Computed values

compound, case, method, remark, "300 °C reverse rate constant per site at unit coverages, log10(k/s⁻¹)"
surface reaction *HF → *F + *H on the Mo(110) surface already carrying 10.7 fluorine atoms per nm², simulation cell of 1.12 nm² in the surface plane, harmonic transition-state theory on r2SCAN+rVV10//rev-vdW-DF2, "the same calculation in rev-vdW-DF2 missed its lab check on clean surfaces' barriers; the layer rearranges into a higher form than its reference, and a lower one may exist; the layer has a lower arrangement that the search missed", -1.1